First-principles data

Ca4AuSnN2 [No. 38], (010) face, 5.2 Å thick layer | optB88-vdW | work function: 3.18 eV